[HSE] Sc10Ga3As3 (P-62m), substitutional germanium impurity at the gallium site (GeGa), sublattice concentration 1/6: average DOS within approximately ±0.4 eV of the Fermi level = 0.434 states/eV per atom
[r²SCAN] Pd2Te3 (R-3m), neutral vacant tellurium site (VTe) (6-fold site), Pd-rich environment, 35 atoms per supercell: formation enthalpy = 1.0 eV
[GGA-PBEsol] Co4GaSe8 (F-43m): average volume per atom = 19 Å³/atom
[GGA-PBEsol] C54 titanium digermanide: average DOS within approximately ±0.4 eV of the Fermi level = 0.371 states/eV per atom
[rev-vdW-DF2] ZrTiSnS6 (P1): harmonic average of the effective mass of holes over crystal directions = 0.931 m_0
[SevenNet-l3i5 (machine-learned potential)] LaYSb (P4/nmm): polycrystalline shear modulus in the Voigt-Reuss-Hill approximation = 16.46 GPa, Young's modulus (Voigt–Reuss–Hill average) = 45.18 GPa, c11 = 72.53 GPa, c12 = 54.71 GPa, c13 = 43.09 GPa, c33 = 109.4 GPa
[r²SCAN] ordered GaP0.8Sb0.2 (R3m), substitutional silicon impurity at the phosphorus site (SiP) (site 2 of 4), sublattice concentration 1/16: lattice parameter a = 3.935 angstrom, cell length c = 48.88 angstrom, ⟨d_NN⟩ (dopant site, 4-fold coordination) = 2.358 angstrom, ΔV/V (per-atom volumes) = 0.142 %
[r²SCAN] Co2Sn3 (P6_3/mmc): ΔE_f = 0.1 eV per atom
[SevenNet-l3i5 (machine-learned potential)] Sc2CS (P6_3/mmc): average volume per atom = 15 Å³/atom
[HISS+SOC] LaInPo2 (Amm2): computed E_g^dir = 0.319 eV
[SevenNet-l3i5 (machine-learned potential)] Sc3Pt2 (P-3m1): bulk elastic modulus = 85 GPa
[DFT-LDA] HRhS2, sheet: ionisation energy = 5.6 eV